## Fddd TiSi2(001) on P6/mmm ScB2(0001)
r²SCAN+rVV10 results
W_sep: 4.55 J m-2
minimum distance across the interface d_min: 2.11 Å
contact potential difference: -2.07 eV

## RhIn on GaAs(001)
r2SCAN results
interfacial energy: 0.92 J m-2